Computed values

Calculations on a (100)-oriented Zr<sub>2</sub>ZnN surface in Cmcm, No. 63 (6.5-Å-thick slab) with r2SCAN+SOC (remark: doubtful: the cells may differ in a second way, such as a distortion that only some of them made, so their differences needn't come from the stated change) yield a D(E) averaged from about 0.2 eV below to about 0.2 eV above E<sub>F</sub> of 0.694 states/eV per atom.

With r2SCAN, we obtain for the (100) surface of CaNiGe in P4/nmm (10.3 Å film) a surface energy σ of 0.98 J m-2.

Calculations on CsRhSe<sub>2</sub> in R3m, No. 160 with PBEsol yield a second-order elastic constant C<sub>33</sub> of 85.10 GPa, a second-order elastic constant C<sub>44</sub> of 27.42 GPa, a ν<sub>VRH</sub> of 0.280, a polycrystalline P-wave velocity of 3.853 km/s, a S-wave velocity of the polycrystalline material of 2.128 km/s and an elastic Debye temperature θ<sub>D</sub> of 242.1 K.

Calculations on CuZnBi in F-43m with PBEsol yield a D(E) averaged from about 0.4 eV below to about 0.4 eV above E<sub>F</sub> of 0.326 states/eV per atom.

Calculations on a neutral In vacancy defect (VIn) (site 7 of 7) in In<sub>7</sub>AsSb<sub>6</sub> in R3m, No. 160 (supercell of 42 atoms) with HISS yield a D(E) averaged from about 0.4 eV below to about 0.4 eV above E<sub>F</sub> of 0.186 states/eV per atom.

With PBEsol+DMFT, we obtain for a neutral Ir vacancy in Fe4IrCoSi2 in P-4m2 (32-atom cell) a largest screened d-shell local moment in the paramagnetic phase of 2.479 μ_B and a maximum equal-time d-shell moment of 2.711 μ_B.

Calculations on a (100)-oriented Pb<sub>3</sub>CdS<sub>4</sub> surface in Imm2, No. 44 (10.1-Å-thick slab) with r2SCAN yield an ionisation energy of 5.12 eV.

Calculations on As replacing Te (As_Te) in HK2RbTe in P4/mmm (1 in 8) with HSE06 yield a calculated largest energy gap near the Fermi level of 1.488 eV, a calculated energy gap between occupied and unoccupied states of 1.196 eV, a net spin magnetisation per cell of 1 μ_B and a maximum atom-resolved spin moment of 0.329 μ_B.

With r2SCAN, we obtain for a (0001)-oriented Co<sub>2</sub>GaGe<sub>2</sub> surface in P-3m1, No. 164 (4.7-Å-thick slab) a D(E) averaged from about 0.2 eV below to about 0.2 eV above E<sub>F</sub> of 0.688 states/eV per atom.

With r2SCAN+SOC, we obtain for Sc<sub>5</sub>PdGa<sub>4</sub> in P4/mmm, No. 123 (remark: doubtful: it includes the strain energy of another functional's geometry) a formation energy from the elements of -0.72 eV atom⁻¹.

With PBEsol, we obtain for the (001) surface of Sr4Sn2Bi5 in P2/m (9.9 Å film) a surface energy σ of 0.50 J m-2.

With r2SCAN, we obtain for Sc replacing Sn (ScSn) (10-fold site) in Pt<sub>2</sub>Sn<sub>3</sub> in P6<sub>3</sub>/mmc, No. 194 (16.7% Sc-doped) a D(E) averaged from about 0.4 eV below to about 0.4 eV above E<sub>F</sub> of 0.279 states/eV per atom.

With HSE06, we obtain for a (110)-oriented Hf<sub>2</sub>FeCu surface in Fm-3m, No. 225 (8.9-Å-thick slab) an E<sub>vac</sub> − E<sub>F</sub> of 4.09 eV.

With MS-PBEl, we obtain for neutral C in an interstitial position (C<sub>i</sub>) in MnAu<sub>5</sub>Cu in P4/mmm, No. 123 (supercell of 28 atoms) a D(E) averaged from about 0.4 eV below to about 0.4 eV above E<sub>F</sub> of 0.329 states/eV per atom, a spin polarisation in the vicinity of the Fermi level of -3.62 %, a net spin magnetisation per cell of 17.38 μ_B and a maximum atom-resolved spin moment of 4.274 μ_B.

With r2SCAN+D3(BJ), we obtain for a (001)-oriented Ra<sub>2</sub>GeO<sub>4</sub> surface in I4/mmm, No. 139 (20.0-Å-thick slab) an ionisation energy of 2.81 eV.

With LDA, we obtain for the (11-20) surface of Zr4AsN2S in P-6m2 (5.1 Å film) an E<sub>vac</sub> − E<sub>F</sub> of 3.83 eV.

Calculations on orthorhombic CuGaSiO4 in #24 with LDA yield a calculated largest energy gap near the Fermi level of 0.500 eV and a calculated energy gap between occupied and unoccupied states of 0.500 eV.

Calculations on BaAu<sub>2</sub>SnS<sub>4</sub> in I222, No. 23 with HSE06 yield a calculated band gap E<sub>g</sub> of 1.86 eV.

Calculations on Ga replacing W (GaW) in HfWSi in Pnma, No. 62 (substitution level 1/8) with HSE06 yield a D(E) averaged from about 0.4 eV below to about 0.4 eV above E<sub>F</sub> of 0.320 states/eV per atom.

With r2SCAN+rVV10+SOC, we obtain for SrMoNiP2 in I-4m2 a D(E) averaged from about 0.4 eV below to about 0.4 eV above E<sub>F</sub> of 0.471 states/eV per atom.

With HSEsol, we obtain for the (001) surface of Sc2TaNbGe2 in P-4m2 (22.1 Å film) a calculated band gap E<sub>g</sub> of 0.00 eV.

With vdW-DF3-opt1, we obtain for As replacing P (AsP) in LaPd<sub>5</sub>P in P4/mmm, No. 123 (substitution level 1/4) an energy of substitution of 0.44 eV.

Calculations on neutral Li in an interstitial position (Li<sub>i</sub>) in Ca<sub>6</sub>GeO<sub>8</sub> in Fm-3m, No. 225 (30-atom cell, chemical potentials of the pure elements) with PET-OMat-S (machine-learned potential) yield a defect formation enthalpy ΔH<sub>f</sub> of -0.43 eV.

Calculations on Ir replacing Ni (IrNi) in Ti<sub>2</sub>Ni in Fd-3m, No. 227 (substitution level 1/8) with r2SCAN yield a lattice parameter a of 11.29 Å, an average distance from the impurity site to the 12 nearest atoms of 2.730 Å and a lattice volume change on a per-atom basis of 1.315 %.

With r2SCAN+rVV10, we obtain for Co replacing Zr (CoZr) in AlB2-type ZrB<sub>2</sub> in P6/mmm, No. 191 (substitution level 1/8) an energy of substitution of 4.66 eV.

Calculations on BaAlAsPO<sub>8</sub> in P3m1, No. 156 with MACE-MPA-0 (machine-learned potential) yield a formation energy from the elements of -2.36 eV atom⁻¹.

Calculations on a (101)-oriented NbPd<sub>2</sub>Al<sub>3</sub> surface in P4/mmm, No. 123 (14.1-Å-thick slab) with HSE06 (remark: doubtful: it includes the strain energy of another functional's geometry) yield a surface energy σ of 1.90 J m-2.

With MACE-MPA-0 (machine-learned potential), we obtain for ordered Hf<sub>0.5</sub>Zr<sub>0.5</sub>N in Pmmn, No. 59 a bulk modulus B<sub>0</sub> of 250 GPa.

With rev-vdW-DF2, we obtain for In<sub>4</sub>AlGaTe<sub>2</sub>Se<sub>4</sub> in Cm, No. 8 an atomic volume of 30.3 Å3/atom.

Calculations on a neutral Se-on-S antisite defect (SeS) (next to 3 Ga) in ordered In<sub>0.5</sub>Ga<sub>0.5</sub>S<sub>0.25</sub>Se<sub>0.75</sub> in Pm, No. 6 (32-atom cell, chemical potentials of the pure elements) with HSE06+D3(BJ) (remark: doubtful: it includes the strain energy of another functional's geometry) yield a defect formation enthalpy ΔH<sub>f</sub> of 0.16 eV.

Calculations on RuOs2Pd4 in C2/m with BEEF-vdW yield a formation energy from the elements of 0.19 eV atom⁻¹.

Calculations on Au replacing Cu (AuCu) in YNi<sub>3</sub>Cu<sub>2</sub> in P6/mmm, No. 191 (substitution level 1/12) with PBEsol yield an energy of substitution of -0.11 eV.